Calculated properties

We ran HSE06 with spin–orbit coupling on p-type carriers in lutetium digermanate (space group C2/m) and found that its Seebeck coefficient S at T = 600 K and doping concentration 1e+18 cm⁻³ is 797 μV/K, its Seebeck coefficient S at T = 600 K and doping concentration 1e+19 cm⁻³ is 598 μV/K, its Seebeck coefficient S at T = 600 K and doping concentration 1e+20 cm⁻³ is 401 μV/K and its Seebeck coefficient S at T = 600 K and doping concentration 1e+21 cm⁻³ is 208 μV/K.
We ran DFT (r2SCAN) on the V 2p core level of CuV2S4 (space group Fd-3m) (reference: vanadium, in space group 229) and found that its BE relative to E_F is 511.84 eV and its final-state contribution to the core-level shift is -1.06 eV.
We ran DFT (r2SCAN) on La5IrGa2 (space group Pbam) and found that its Ir-site V_zz is 34.1 ×10²¹ V/m², its electric field gradient asymmetry η at the iridium nucleus is 0.46, its magnitude of the Ir quadrupole coupling constant is 673 MHz and its highest Ir NQR frequency is 348 MHz.
We ran hybrid DFT (HSE06) on fluorine at the sulfur position in stannite CZGS (space group I-42m) and found that its (+1/-1) charge transition level above the VBM is 0.88 eV and its (+1/-1) charge transition level below the CBM is 0.76 eV.
We ran r2SCAN+rVV10 with HSE06 band edges on rhombohedral CrGeTe3(0001)/trigonal CaMg2Sb2(0001) and found that its hole barrier from the film into the substrate is -0.50 eV and its electron barrier from the substrate into the film is -1.12 eV.
When ZrMoCr (space group Imma) is calculated with r2SCAN with spin–orbit coupling, the magnetic anisotropy constant K is 0.41 MJ/m³ and the magnetocrystalline anisotropy energy is 0.13 meV per magnetic atom.
When tetragonal Bi2O2Te(101)/cubic AlP(110) is calculated with r2SCAN+rVV10 with HSE06 band edges, the electron barrier from the substrate into the film is -1.48 eV.
We ran DFT (r2SCAN) on Mn2RuIr (space group P4/mmm) and found that its ΔE_hull is 12 meV/atom.
We ran r2SCAN+rVV10 with HSE06 band edges on monolayer SnSe2 stacked on monolayer BiTeI and found that its electron barrier from the bottom layer into the top layer is 0.295 eV.
When FeNiGaAl (space group Pmmm) is calculated with r2SCAN with spin–orbit coupling, the magnetic anisotropy constant K is 0.096 MJ/m³ and the magnetocrystalline anisotropy energy is 0.029 meV per magnetic atom.
We ran DFT (r2SCAN) on the Mössbauer hyperfine parameters of 193Ir in LaNbIr2Al (space group I-4m2) and found that its Ir Mössbauer ΔE_Q is 2.90 mm/s, its Ir-site V_zz is 18.1 ×10²¹ V/m² and its electric field gradient asymmetry η at the iridium nucleus is 0.48.
We ran DFT (r2SCAN) on the neutral silver vacancy in Sc5Pd4Ag (space group P4/mmm) (silver-rich environment) (remark: ends as Pd on Ag's site beside a vacancy of Pd) and found that its change in total magnetization is 0.0 μB.
We ran r2SCAN with HSE06 band edges on Hf on Sc's site in ScF3 (space group Pm-3m) (in the growth that favours it most) (remark: further charges may be stable) and found that its E_f(q = +1, E_F = E_VBM) is -6.92 eV and its E_f(q = 0, E_F = E_VBM) is 0.55 eV.
When Nb on Zr's site in Zr3Sn2Se8 (space group C2/m) (site 4h at 0 0.26 0.5) is calculated with DD-RSH-CAM, the (+1/0) charge transition level above the VBM is 0.42 eV, the (+1/0) charge transition level below the CBM is 0.43 eV, the (0/-1) charge transition level above the VBM is 0.69 eV and the (0/-1) charge transition level below the CBM is 0.16 eV.
When TcAuAl2 (space group P4/mmm) is calculated with DFT (r2SCAN), the magnitude of the Au quadrupole coupling constant is 450 MHz and the highest Au NQR frequency is 225 MHz.
We ran r2SCAN with spin–orbit coupling on MnCrSe4 (space group P2/m) and found that its magnetic anisotropy constant K is 0.20 MJ/m³.
When Ca8Mn5Ti3O24 (space group P4/mmm) is calculated with r2SCAN with spin–orbit coupling, the magnetic anisotropy constant K is 0.015 MJ/m³ and the magnetocrystalline anisotropy energy is 0.0083 meV per magnetic atom.
We ran DFT (r2SCAN) on the Mössbauer hyperfine parameters of 193Ir in KFeIrO6 (space group C2) and found that its Ir Mössbauer ΔE_Q is -3.65 mm/s, its Ir-site V_zz is -20.8 ×10²¹ V/m² and its electric field gradient asymmetry η at the iridium nucleus is 0.93.
When p-type carriers in CuNiSbS3 (space group P2_12_12_1) is calculated with r2SCAN with spin–orbit coupling (remark: The undoped crystal's own electrons and holes change the coefficient by 10 μV/K or more up to 10¹⁹ per cm³ at 600 K and up to 10²⁰ at 900 K, and the second set's often at heavier doping and lower temperature too. Those values hang on the gap, and on giving electrons and holes the same relaxation time. r2SCAN usually makes a gap too narrow), the Seebeck coefficient S at T = 900 K and doping concentration 1e+18 cm⁻³ is 33 μV/K.
When the 197Au Mössbauer spectrum of Nb8Au (space group I4/mmm) is calculated with DFT (r2SCAN), the Au Mössbauer ΔE_Q is 1.49 mm/s, the Au-site V_zz is 14.1 ×10²¹ V/m² and the electric field gradient asymmetry η at the gold nucleus is 0.00.
When niobium at the titanium position in Mg2Ti3O8 (space group P6_3mc) is calculated with DD-RSH-CAM (remark: further charges may be stable), the (+1/0) charge transition level below the CBM is 1.21 eV.
We ran r2SCAN with HSE06 band edges on V on Zn's site in Zn2BeO3 (space group Imm2) (remark: further charges may be stable) and found that its (+3/+2) charge transition level above the VBM is 1.21 eV.
We ran r2SCAN+rVV10 with HSE06 band edges on rhombohedral Sb2TeSe2(0001)/α-BaCu2S2(101) and found that its hole barrier from the film into the substrate is -0.38 eV and its electron barrier from the substrate into the film is -2.08 eV.
When Mn2RhZn (space group F-43m) is calculated with r2SCAN with spin–orbit coupling, the m_orb(Rh) for M ∥ [1 −1 1] is 0.008 μB and the m_orb(Rh) for M ∥ [110] is 0.012 μB.
When potassium at the barium position in Ba2P2TeO9 (space group P-1) (2i, frac. coords. 0.37 0.81 0.42, growth conditions minimizing the defect's E_form) is calculated with r2SCAN with HSE06 band edges (remark: further charges may be stable), the formation energy ΔE_f with the Fermi level at the center of the bandgap is -0.08 eV.
When Ba2GdTaO6 (space group C2/m) is calculated with r2SCAN with spin–orbit coupling, the magnetic anisotropy constant K is 0.0070 MJ/m³ and the magnetocrystalline anisotropy energy is 0.0067 meV per magnetic atom.
We ran r2SCAN+U on BaMoSbO6 (space group P312) and found that its r.m.s. amplitude of thermal vibration of O along the c-axis at T = 298 K is 0.102 Å and its O RMS displacement ⊥ c at 298 K is 0.100 Å.
We ran r2SCAN with HSE06 band edges on Mn on Mo's site in Bi2Mo3O12 (space group P21/c) (site 4e at 0.26 0.13 0.8, in the growth that favours it most) and found that its E_f(q = +1, E_F = E_VBM) is 1.16 eV and its E_f(q = 0, E_F = E_VBM) is 2.43 eV.
We ran DFT (r2SCAN) on the 197Au Mössbauer spectrum of GdAuZn2 (space group Cmcm) and found that its Au Mössbauer ΔE_Q is 1.51 mm/s, its Au-site V_zz is 12.7 ×10²¹ V/m² and its electric field gradient asymmetry η at the gold nucleus is 0.89.
We ran r2SCAN+rVV10 on SiH (space group P-3m1) (calculated at 300 K) and found that its percentage of κ_lat carried by phonon coherences is 1.
We ran DFT (r2SCAN) on Sr3Pt2Sn3 (space group Cmcm) and found that its Pt-site V_zz is 13.7 ×10²¹ V/m² and its electric field gradient asymmetry η at the platinum nucleus is 0.15.
We ran r2SCAN+U on Mn3V(PO4)6 (space group R3) and found that its electric field gradient asymmetry η at the vanadium nucleus is 0.00.